Simulation summary

When MnIn2Zr2S6 (manganese indium zirconium sulfide) [C2/m, #12] is calculated with r2SCAN and PBEsol+U (remark: has imaginary modes), the ε_s is 51.6.